DFT results

We ran r2SCAN on Ba_La (14-fold site) in La5AgPb3 (P63/mcm) (1 out of 20) and found that its substitution energy is 0.30 eV.

When Cr_Al (6-fold site) in theta-Al2O3 (1 out of 12) is calculated with GAM (remark: doubtful: it includes the strain energy of another functional's geometry), the substitution energy is 1.97 eV.